DFT results

According to HSE06, NiAgK2Br6 (10-10) [R-3, no. 148] (slab thickness = 4.2 Å) has a calculated E_gap of 0.33 eV.

According to r2SCAN, the neutral V_Pt defect in Pd5Pt3 [R-3m, no. 166] (32-atom supercell) has an average outward relaxation of the first-neighbor shell around the defect of -0.057 Å and a maximum atomic displacement in the host lattice of 0.098 Å.